First-principles data

r²SCAN predicts that boron replacing silicon adjacent to boron replacing silicon in low quartz (SiO$_2$) (ground-state structure at each charge state q) (remark: the supercell may bias an open shell's anisotropy; not checked against measurements) has a ∂E^f/∂ε$_{biax}$, (001) plane, tensile ε > 0, q = -1, E$_F$ = VBM of 86 meV/%, a strain derivative of the defect formation energy for uniaxial stress along [100] (tensile strain positive), charge state -1, E$_F$ at the VBM, minimum over defect orientations of 21 meV/% and a max ∂E$_{form}$/∂ε for [100] uniaxial stress, tension positive, maximum taken over orientations, charge state q = -1, ε$_F$ = VBM of 50 meV/%.